Computed values

At the DFT-HSE06 level, Ti6Ga2O [Fm-3m] shows a calculated lowest direct band-gap energy E<sub>dir</sub> of 0.513 eV.

At the HSE06@PBE level, zinc difluoride (ZnF<sub>2</sub>) [P4<sub>2</sub>/mnm] (lattice parameters set to MgF<sub>2</sub> values) shows a calculated lowest direct band-gap energy E<sub>dir</sub> of 6.219 eV. In the lab, unstrained ZnF2 (P42/mnm) shows a band gap of 7.0 eV.

At the Hartree-Fock+SOC level, calcium metasilicate (CaSiO<sub>3</sub>) [P2<sub>1</sub>2<sub>1</sub>2<sub>1</sub>] shows a calculated lowest direct band-gap energy E<sub>dir</sub> of 15.12 eV.

According to DFT-HSE06, In<sub>2</sub>N<sub>4</sub>ScY [R-3m] (at 5 GPa) has a calculated lowest direct band-gap energy E<sub>dir</sub> of 3.351 eV.

According to MVS, GeN<sub>4</sub>SiZn<sub>2</sub> [I-42m] (ε_[001] = -3%, uniaxial) has a calculated lowest direct band-gap energy E<sub>dir</sub> of 2.620 eV.

According to CAM-B3LYP, As<sub>2</sub>Ge<sub>2</sub>Te<sub>5</sub> [P-3m1] (ε_[11-20] = -1.5%, uniaxial) has a calculated lowest direct band-gap energy E<sub>dir</sub> of 2.405 eV.

At the DFT (LDA) level, Mg2Si [Fm-3m] (-1.2% uniaxial strain along [001]) shows a calculated lowest direct band-gap energy E<sub>dir</sub> of 1.988 eV. In experiments on unstrained Mg2Si (Fm-3m), the smallest direct gap is 2.17 eV.

At the DFT-r2SCAN level, ClI<sub>2</sub>K<sub>3</sub> [P-3m1] shows a calculated lowest direct band-gap energy E<sub>dir</sub> of 4.454 eV.